DFT results

At the HSE06 on r²SCAN geometries level, an O atom (bonded to 2 In and 1 Zn; 3.00 Å from the defect) at interstitial H (charge -1; as H on metal; nearest metals In at 1.7 Å, Zn at 3.0 Å, Ga at 3.2 Å, Zn at 3.4 Å and Zn at 3.5 Å) in a-InGaZnO₄ model prepared by cooling at 270 K/ps (remark: such values missed their lab check; a learned potential made the glass; usually not the lowest form at this charge) shows a ¹⁷O C_Q of 6.19 MHz.